ZrWIr6 [P-6m2] by DFT (PBEsol) → lowest optical phonon at the zone centre (negative if imaginary) 107.8 cm⁻¹, resistivity from phonons at 300 K (in the basal plane) 11.34 μΩ cm, resistivity from phonons at 300 K (along c) 9.382 μΩ cm, electron-phonon coupling constant λ 0.244, electrons' mean free path at 300 K 14.21 nm